DFT results

At the DFT (r2SCAN) level, monoclinic ordered Al$_{0.75}$In$_{0.25}$P$_{0.25}$Sb$_{0.75}$ (No. 6) shows a ΔE$_{mix}$ vs. R3m Al$_{4}$PSb$_{3}$ and R3m In$_{4}$PSb$_{3}$ of -5.584 meV/atom.
At the hybrid DFT (HSE06) level, the (101) surface of Ru2Ir3Zn (P4/mmm) (13.1 Å film) shows a calculated VBM–CBM gap of 0.00 eV.
According to rVV10, a freestanding sheet of monoclinic ordered Sn$_{0.5}$Ge$_{0.5}$Bi$_{2}$Te$_{4}$ (No. 10) (2 layers thick) has an electron affinity (EA) of 4.55 eV.
According to mBJ, B at the C position (BC) in rhombohedral BaCN$_{2}$ (substitution level 1/12) has a net spin magnetisation per cell of 1 μB and a highest spin magnetic moment among all atomic sites of 0.427 μB.
According to SevenNet-l3i5 (machine-learned potential), trigonal YGaGe (No. 156) has a lowest zone-center optical phonon frequency (negative if imaginary) of 135.6 cm^-1.
According to DFT-PBEsol, Cu at the Zn position (CuZn) (6-fold site) in tetragonal Zn$_{2}$TiO$_{4}$ (substitution level 1/8) has a calculated occupied-unoccupied gap of 0.603 eV.
At the SevenNet-l3i5 (machine-learned potential) level, tetragonal PdF$_{2}$(001) (3.5-Å-thick slab) shows a surface energy σ of 0.39 J m⁻².
According to DFT (r2SCAN), monoclinic RuRh$_{2}$Co$_{2}$Al$_{5}$ (No. 10) has an electronic density of states near the Fermi level (within about 0.4 eV) of 0.240 states/eV per atom and a ΔE$_{mix}$ vs. P2/m Ru$_{3}$Co$_{2}$Al$_{5}$ and P2/m Rh$_{3}$Co$_{2}$Al$_{5}$ of -26.73 meV/atom.
According to DFT-PBEsol, Ga substituting for W in WRh3 (P63/mmc) (25% Ga) has an electronic density of states near the Fermi level (within about 0.4 eV) of 0.754 states/eV per atom.
At the DFT (r2SCAN) level, a neutral P vacancy (next to 6 Ti) in ZrTi3Sb2P2 (P3m1) (32-atom cell) shows an electronic density of states near the Fermi level (within about 0.4 eV) of 0.546 states/eV per atom.
At the hybrid DFT (HSE06) level, SrCaMg2Zn2Ge4 (C222) (remark: doubtful: it includes the strain energy of another functional's geometry) shows a ΔE$_{mix}$ vs. I-4m2 SrMgZnGe$_{2}$ and I-4m2 CaMgZnGe$_{2}$ of 2.258 meV/atom.
According to DFT-PBEsol, monoclinic Au$_{3}$In$_{2}$Sn (No. 11) has a unit-cell parameter a of 8.379 Å, a b-axis length of 3.815 Å, a c-axis lattice parameter of 8.945 Å, a mass per unit volume of 12.13 g cm⁻³, a ⟨d$_{NN}$⟩ of 2.771 Å and an angle between the a and c axes of the conventional cell of 115.9 °.